Simulation summary

formula & symmetry & method & net magnetization [μB per atom] \\
\hline
In$_8$PtSc$_2$ & P4/mmm, #123 & DFT-r2SCAN & 0.00 \\
CaCdClF$_3$ & R3m, #160 & DFT-r2SCAN & 0.00 \\
MnPa2O6 & Immm & r2SCAN+rVV10 & 0.00 \\
Br$_3$LiV & R-3c, #167 & DFT-PBE & 0.60 \\